crystal; system; method; remark; lower estimate of log10 of the relative uptake rate, W(110) vs. Si3N4, at T = 400 °C; lower estimate of log10 of the relative uptake rate, W(110) vs. Si3N4, at T = 550 °C; upper limit of log10 of the uptake rate on W(110) over that on Si3N4 at 400 °C; upper limit of log10 of the uptake rate on W(110) over that on Si3N4 at 550 °C
adsorbate-free W(110) against non-crystalline Si3N4 with 4.3 NH2 and 4.3 NH per square nanometre; "initial uptake of MoCl5 after the inhibitor N,N-dimethylaniline (100 Pa; a full layer wherever it stays), precursor pressure of 10 Pa"; transition-state theory on rev-vdW-DF2//r2SCAN+rVV10 (no better than guessing on published processes); "this method missed its lab check on sticking probabilities; first steps on ideal surfaces, not a film's selectivity; one patch of a glass that a learned potential made; the limits are for a further step that takes 1 s or no time; the slab has a lower form; this approach missed its lab check on selectivity; uptake on Si3N4 may be too high; uptake on W(110) may be too high"; -1.8; -5.0; 0.5; 1.4